Calculated properties

At the PBEsol on HSE06 geometries level, a substitutional C impurity at the N site neighboring a substitutional C impurity at the N site in wurtzite aluminium nitride (charge +1, spin 1/2, about Cs symmetry, nucleus: Al with 2 N at 1.82 Å and 2 C at 1.87 to 1.97 Å, 1.87 Å from the atom with the most spin) (remark: this charge is never the stable one) shows a quadrupole coupling eQVzz/h of ²⁷Al of 15.5 MHz and a net spin on the atom (in its Voronoi cell) of 0.001 electrons.

At the DD-PBE0 on HSE06 geometries level, a substitutional Ga impurity at the Al site neighboring Cu at an interstitial site in α-aluminum(III) oxide (charge +3, spin 1, about C1 symmetry, nucleus: Al with 6 O at 1.80 to 1.99 Å and 1 Cu at 2.28 Å, 2.28 Å from the atom with the most spin) shows a quadrupole coupling eQVzz/h of ²⁷Al of -0.72 MHz and a net spin on the atom (in its Voronoi cell) of -0.007 electrons.